Simulation summary

C5H8N10 in P21, monoclinic; r2SCAN+rVV10; hydrostatic pressure coefficient of the energy gap: -190 meV/GPa; computed volume deformation potential of the band gap aV: 2.81 eV; computed logarithmic volume derivative of the minimum direct bandgap: 2.63 eV; bulk modulus: 14.8 GPa
AgCu6VMo5O24 in P1; r2SCAN; electron DOS effective mass: 16 m0; electron effective density of states (Nc) at 300 K: 1.6e+21 per cm³; ΔE to next CB (same spin): 0.02 eV; E_CBM(opposite spin) − E_CBM: 0.01 eV; hole mass: 39 m0; valence band DOS mass: 12 m0
Ti6ZnBi2 in P-62m, hexagonal; r2SCAN; average Bader volume of Ti: 13.9 Å³; average Bader volume of Zn: 22.1 Å³; average Bader volume of Bi: 32.1 Å³
double perovskite La2CuIrO6 in P-1, triclinic; r2SCAN; ratio of bulk modulus to shear modulus: 4.66; longitudinal wave speed cL: 4.81 km s⁻¹; vt: 1.97 km s⁻¹; average speed of sound: 2.23 km s⁻¹; Debye temperature: 285 K; κ_min: 0.90 W/mK
Ag2Zn3Ga2 in C2/m; r2SCAN; EFG tensor eigenvalue Vzz for Ag: -4.23 ×10²¹ V/m²; EFG asymmetry (Ag): 0.23; EFG tensor eigenvalue Vzz for Ga: -3.85 ×10²¹ V/m²; EFG asymmetry (Ga): 0.75; modulus of the gallium nuclear quadrupole coupling e²Qq/h: 15.9 MHz; frequency of the uppermost Ga NQR line: 8.68 MHz
KNaS2O7 in P-1, triclinic; r2SCAN; elastic stiffness constant C45: -0.1 GPa; elastic stiffness constant C46: 1.5 GPa; elastic stiffness constant C56: -2.2 GPa
CsKMo3O10 in P-1, triclinic; r2SCAN with spin–orbit coupling; r2SCAN band gap with spin-orbit coupling: 3.70 eV
KCN4HO5 in Cc, monoclinic; r2SCAN; E_form: -0.49 eV/atom